NbVMo4 [P21/m], +1.2% biaxial strain in the (001) plane by r²SCAN => density of states within about 0.4 eV of the Fermi level 0.561 states/eV per atom, energy relative to the unstrained cell 4.974 meV/atom, mean in-plane stress, positive in tension 4.386 GPa